Calculated properties

crystal  system  functional  remark  result
H interstitial near the interface of SiO<sub>2</sub> on both c-plane faces of 4H-SiC (model no. 3)  4.7 Å into the 4H-SiC from interface 2, the C face, (000-1), of 4H-SiC against SiO2, bonded to 1 C at charge +1, bonded to 3 Si at charge -1  hybrid DFT (HSE06)  one site in one model  total spin magnetic moment (q = -1) 0.00 Bohr magnetons; H–Si bond length, the shortest bond of the H atom, in charge state -1 1.707 Å; IAO charge of the H atom, charge state -1 -0.30 e
interstitial H near the amorphous Al<sub>2</sub>O<sub>3</sub>/β-Ga<sub>2</sub>O<sub>3</sub>(-201) interface  0.2 Å into the β-Ga2O3 from interface 1, bonded to 1 O at charge +1, bonded to 3 Al at charge -1  hybrid DFT (HSE06)  one site in one model; its depth differs with its charge  total spin magnetic moment (q = +1) 0.00 Bohr magnetons; H–O bond length, the shortest bond of the H atom, in charge state +1 0.979 Å; IAO charge of the H atom, charge state +1 0.39 e
an O vacancy with added N near the interface of amorphous Al2O3 on amorphous InGaZnO4  6.6 Å into the amorphous InGaZnO4 from interface 2  hybrid DFT (HSE06)  one site in one model; the defect moves or rebonds away from this site  total spin magnetic moment (q = +4) 1 Bohr magnetons; N–O bond length, the shortest bond of the N atom, in charge state +4 1.334 Å; IAO charge of the N atom, charge state +4 -0.01 e; Hirshfeld spin moment of the N atom carrying the most spin, charge state +4 0.50 Bohr magnetons
O vacancy with 2 N in place of 2 O beside it near the interface of Al2O3 on Si(001)  0.2 Å into the amorphous Al2O3 from interface 1, the upper (001) face of Si against Al2O3  hybrid DFT (HSE06)  one site in one model; its rebonding leaves an atom further out short of a bond  total spin magnetic moment (q = -1) 1 Bohr magnetons; Hirshfeld spin moment of the Si atom carrying the most spin, charge state -1 0.48 Bohr magnetons